DFT results

| crystal | space group | functional | result |
|---|---|---|---|
| PF3 (trifluorophosphine) | No. 186 | r2SCAN+D4 | formation energy -2.49 eV/atom |
| As4Cu2Nb3 | No. 164 | r²SCAN | volume 17.0 Å³/atom |